Computed values

Q: What does r²SCAN give for CaSc2S4 in P21/m?
A: The energy of formation is -2.2 eV per atom.